Computed values

compound, space group, theory, remark, result
HgZn7S4Se4, P3m1, DFT (LDA), -, cell volume per atom 20.9 Å³/atom
Cd6S3SeTe2, P3m1, PET-OMAD-S (machine-learned potential), -, lowest ω_opt(Γ) (< 0 if imaginary) 20.72 1/cm; orientation-averaged phonon thermal conductivity at 300 K 2.404 W/m-K; κ_ph(300 K) perpendicular to the c axis 2.551 W/m-K; lattice thermal conductivity parallel to c (300 K) 2.108 W/m-K; orientation-averaged phonon thermal conductivity at 300 K for isotopically pure material 2.438 W/m-K
LaAuGa2, R-3m, DFT-HSE06, -, bulk modulus K 79 GPa
LaCu2InO4, P-3m1, DFT-r2SCAN, without LO-TO splitting, highest-frequency Γ mode without LO–TO splitting 709 1/cm